a mean-field microkinetic model on optB88-vdW//rev-vdW-DF2 (worse than guessing on published processes) run on thermal ALD of Ru on Ru(0001) from Ru(cymene)(chd), then O2, then NH3, doses: 10 Pa for 2 s then 100 Pa for 10 s then 100 Pa for 10 s, with 5 s purges, chd: 1,3-cyclohexadiene, cymene: p-cymene (remark: this model missed its lab check; the model has no sink for the precursor's carbon, so any that stays limits growth; self-limited growth, with solid RuO2 favoured; may be a numerical spike) finished: net Ru atom uptake per ALD cycle at 200 °C = 0.55 atoms/nm²